Calculated properties

Task: estimate the DFT-PBEsol result for the solute element Mn at the (0001)-oriented free surface of Ru [P6<sub>3</sub>/mmc] (non-reconstructed (01-19) vicinal with terraces of mean width 10.5 Å bounded alternately by A and B steps, Mn dopant on a top-layer Ru site where the lower terrace meets the close-packed A step (square-faceted riser), line density 1 per 8.1 Å of step) (remark: converged only to about 0.04 eV).
Answer: change in the work function from the clean surface's 0.00 eV